| Formula | Symmetry | Case | Theory | Result |
|---|---|---|---|---|
| LaRhGa | P63/mmc | neutral Rh vacancy, 24-atom cell | PBEsol | density of states within about 0.4 eV of the Fermi energy 0.788 states/eV per atom |
| CrIr5 | Amm2, #38 | - | rSCAN | density of states within about 0.4 eV of the Fermi energy 0.894 states/eV per atom |
| MoSi2 | Pnma | As substituting for Si (10-fold site), 1 in 16 | HISS | density of states within about 0.4 eV of the Fermi energy 0.086 states/eV per atom |
| YRu2Zn2C | P4/mmm, #123 | indium dopant on a zinc site, 25% In substitution | MVS | density of states within about 0.4 eV of the Fermi energy 0.417 states/eV per atom |
| Nb5SiAs2 | C2/c, #15 | neutral antisite niobium on the arsenic sublattice, supercell size: 32 atoms | r²SCAN+D3(BJ)-ATM | density of states within about 0.4 eV of the Fermi energy 0.527 states/eV per atom |
| Ni4AlGe | Pmc21, #26 | indium dopant on an aluminum site, on 1 of 4 sublattice sites | r²SCAN+SOC | density of states within about 0.4 eV of the Fermi energy 0.529 states/eV per atom |
| Rh3In4 | R-3m, #166 | neutral native indium interstitial, supercell size: 28 atoms | BEEF-vdW | density of states within about 0.4 eV of the Fermi energy 0.377 states/eV per atom |
| Cs2OsCl6 | Fm-3m | - | r2SCAN | density of states within about 0.4 eV of the Fermi energy 0.443 states/eV per atom; spin polarisation in the vicinity of the Fermi level -99.96 %; largest on-site spin moment 1.528 μ_B |
| Zr2BiAs | P63/mmc | - | optB88-vdW | density of states within about 0.4 eV of the Fermi energy 0.365 states/eV per atom |
| VNbMo2O10 | P4mm, #99 | neutral oxygen-site vacancy (next to 1 Mo and 1 V), supercell size: 28 atoms | PBEsol | density of states within about 0.4 eV of the Fermi energy 0.302 states/eV per atom; spin polarisation in the vicinity of the Fermi level 10.00 %; total spin magnetic moment of the cell 2.367 μ_B; largest on-site spin moment 0.793 μ_B |
| W2Rh9Ga | P4/mmm | Zr substituting for W, 1 in 8 | GAM | density of states within about 0.4 eV of the Fermi energy 0.786 states/eV per atom |
| Rh2Ni2AsP | P4mm, #99 | iridium dopant on a rhodium site (next to 1 P), on 1 of 8 sublattice sites | vdW-DF-C09 | density of states within about 0.4 eV of the Fermi energy 0.250 states/eV per atom |